Computed values

According to DFT (r2SCAN), Ba5Re3O15Br in P63cm has a bulk over shear modulus of 2.36, a longitudinal sound speed of 3.80 km/s, a transverse sound speed of 1.98 km/s, a mean sound speed of 2.21 km/s, a Debye temperature of 256 K and a minimum lattice thermal conductivity of 0.65 W/(m K).